First-principles data

At the MACE-MPA-0 (machine-learned potential) level, Sc2PI3 in P4/mmm (remark: without LO-TO splitting) shows a highest optical phonon frequency at Γ of 233 1/cm.
According to WC, body-centered cubic magnesium has a density of states N(E) averaged over approximately E_F ± 0.2 eV of 0.423 states/eV per atom.